* In3SnBi intermetallic [C2/m], (110) facet, 8.3 Å film: DFT-r2SCAN average DOS within approximately ±0.2 eV of the Fermi level 0.364 states/eV per atom
* LaGa2Al4 intermetallic [Cmmm]: DFT-PBEsol average DOS within approximately ±0.2 eV of the Fermi level 0.562 states/eV per atom
* Ta2Pd intermetallic [Fmmm], (001) facet, 12.8 Å film: r2SCAN+SOC average DOS within approximately ±0.2 eV of the Fermi level 0.948 states/eV per atom
* Mg3Y3Ir2Au intermetallic [P-62m], (10-10) facet, 19.1 Å film: v2-sregTM average DOS within approximately ±0.2 eV of the Fermi level 0.621 states/eV per atom
* rutile vanadium dioxide: PBEsol+SOC average DOS within approximately ±0.2 eV of the Fermi level 0.513 states/eV per atom, max. atomic spin moment m_s 1.029 μ_B, highest atom-resolved orbital moment m_L in absolute value 0.021 μ_B
* BaIr2As2 (barium iridium arsenide) [I4/mmm], (100) facet, 4.0 Å film: DFT (LDA) average DOS within approximately ±0.2 eV of the Fermi level 0.915 states/eV per atom
* L21 YCu2In: DFT-HSE06 average DOS within approximately ±0.2 eV of the Fermi level 0.266 states/eV per atom, average band velocity magnitude at E_F 8.180 10⁵ m/s
* Nb3VN4 (niobium vanadium nitride) [P3m1], (11-20) facet, 7.8 Å film: r2SCAN+SOC average DOS within approximately ±0.2 eV of the Fermi level 0.387 states/eV per atom
* Ti2NbIn intermetallic [Cmcm]: DFT-PBEsol average DOS within approximately ±0.2 eV of the Fermi level 0.984 states/eV per atom, arithmetic mean of the Voigt and Reuss shear moduli 54.03 GPa, isotropic Young's modulus in the Voigt–Reuss–Hill (VRH) scheme 142.2 GPa, ν_H 0.316, longitudinal wave velocity of the polycrystalline aggregate 5.291 km/s, S-wave velocity of the polycrystalline material 2.745 km/s
* MgAg2Cu intermetallic [Fm-3m]: DFT-PBEsol average DOS within approximately ±0.2 eV of the Fermi level 0.296 states/eV per atom, average band velocity magnitude at E_F 12.22 10⁵ m/s, arithmetic mean of the Voigt and Reuss shear moduli 21.50 GPa, isotropic Young's modulus in the Voigt–Reuss–Hill (VRH) scheme 60.20 GPa, elastic constant C11 102.8 GPa, elastic constant C12 99.54 GPa
* Au7In6Sb2 [P-3m1], (10-10) surface, 7.9 Å film: r2SCAN+SOC average DOS within approximately ±0.2 eV of the Fermi level 0.295 states/eV per atom
* NbPd2 intermetallic [I4/mmm], (110) facet, 4.7 Å film: DFT-r2SCAN average DOS within approximately ±0.2 eV of the Fermi level 0.873 states/eV per atom
* YAuSi (yttrium gold silicide), (001)-oriented slab, about 12 Å thick (on the ordered crystal's own axes), with Nd for the outermost Y: DFT-PBEsol (remark: doubtful) average DOS within approximately ±0.2 eV of the Fermi level 1.103 states/eV per atom, electron spin polarization in an energy window around E_F 66.52 %
* Sc2Pt2Ga intermetallic, (100)-oriented slab, about 8 Å thick (on the ordered crystal's own axes), with Sn for the outermost Ga: optPBE-vdW average DOS within approximately ±0.2 eV of the Fermi level 0.592 states/eV per atom
* Mg5Ni [P4/mmm], (110) surface, 4.4 Å film: r2SCAN+rVV10 average DOS within approximately ±0.2 eV of the Fermi level 0.564 states/eV per atom
* EuHgPb [P63mc], (10-10) surface, 17.2 Å film: DFT-r2SCAN (remark: doubtful: the average over energy may be far from the value at the Fermi level itself, and can even change the other way) average DOS within approximately ±0.2 eV of the Fermi level 1.121 states/eV per atom, electron spin polarization in an energy window around E_F 81.05 %